Simulation summary

[PET-MAD, on structures that it relaxed and DFT didn't] Ir3Se8 (R-3), (02-21) surface (remark: on the first side of (02−21), next to Ir): energy barrier for H2(ads) dissociation from a machine learning force field (MLFF), with structures optimised by the same model = 0.17 eV, H2 dissociation TS energy from a machine-learning potential on structures it optimized = -0.09 eV, H2 dissociation final-state energy E_FS (adjacent fragments, ML potential energies and geometries) = -0.13 eV
[PET-MAD, on structures that it relaxed and DFT didn't] (001) HfPd12Pb3 surface (P4/mmm) (remark: on the Pd side of (001), nearest to Pd): energy barrier for H2(ads) dissociation from a machine learning force field (MLFF), with structures optimised by the same model = 0.10 eV, H2 dissociation TS energy from a machine-learning potential on structures it optimized = -0.07 eV, H2 dissociation final-state energy E_FS (adjacent fragments, ML potential energies and geometries) = -0.45 eV
[PET-MAD, on structures that it relaxed and DFT didn't] (111) YCu2O4 surface (C2/c) (remark: on (111), next to Cu and O): energy barrier for H2(ads) dissociation from a machine learning force field (MLFF), with structures optimised by the same model = 0.30 eV, H2 dissociation TS energy from a machine-learning potential on structures it optimized = -0.09 eV, H2 dissociation final-state energy E_FS (adjacent fragments, ML potential energies and geometries) = -0.59 eV